3R-AgInO$_2$, substitutional Ca on the Ag site (Ca$_{\mathrm{Ag}}$), on 1 of 7 sublattice sites | MS0 (remark: doubtful: it includes the strain energy of another functional's geometry) | energy of substitution: -3.25 eV
rhombohedral NiCu$_2$Al$_2$ [#160], substitutional Sn on the Al site (Sn$_{\mathrm{Al}}$) (next to 6 Al and 6 Cu), on 1 of 14 sublattice sites | PET-MAD-S 1.6 (machine-learned potential) | energy of substitution: 1.38 eV